Remeika phase Sm3Rh4Sn13 was studied in r2SCAN, where its Sm-5d N(E_F) per eV per Sm atom equals 0.40, its Rh-4d N(E_F) per eV per Rh atom equals 0.21, its Sn-5s N(E_F) per eV per Sn atom equals 0.042 and its Sn-5p N(E_F) per eV per Sn atom equals 0.26.